HSE06 predicts that KNaSi8 in P3m1 has a calculated band gap of 0.1 eV. r²SCAN predicts that TaV2C2 in Cmcm has a net magnetic moment of 0.0 μB/atom. r²SCAN gives V3Ge2Si4 in I4/mmm a density of 5.74 g/cm³, an energy above competing phases of 135 meV/atom, a cohesive energy of 4.76 eV/atom and a states at Fermi level of 0.39 per eV per atom. r2SCAN+rVV10 gives K4SeS2 in R-3m a formation energy of -1.1 eV/atom. r²SCAN gives MnPt2Cu in P4/mmm a largest atomic moment of 4.03 μB, a magnetisation of 0.00 T, a size of the spin polarisation at Fermi level of 0.0 % and a lead of parallel spins over the best other order of -32 meV per magnetic atom. r2SCAN+rVV10 predicts that Y2MgNi2 in P4/mbm has a formation energy of -0.3 eV/atom. r²SCAN predicts that Te3O8 in C2 has a volume of 13 Å³/atom. r²SCAN predicts that CrB-type LuGa (remark: the magnetic order is undecided) has a net magnetic moment of 0.1 μB/atom.